DFT results

At the DD-RSH-CAM level, Oᵢ in Si₂CN₄ (silicon carbodiimide nitride) in Aea2, orthorhombic (remark: this charge state isn't settled) shows a shortest O–N bond length, q = +1 of 1.30 angstrom, a shortest O–N bond length, q = 0 of 1.44 angstrom and a shortest O–Si bond length, q = -2 of 1.66 angstrom.